Computed values

Within r2SCAN+rVV10//rev-vdW-DF2, adsorbed MoF5 on Mo(110) with preadsorbed F at 7.1 atoms/nm² (slab area 1.12 × 10⁻¹⁴ cm² per cell) (remark: the same calculation in rev-vdW-DF2 missed its lab check on clean surfaces; the layer rearranges into a higher form than its reference, and a lower one may exist; it may split as it lands; an adsorbed state may be short-lived) is found to have a shift in adsorption energy vs. the clean surface (positive if weaker) of 0.39 eV.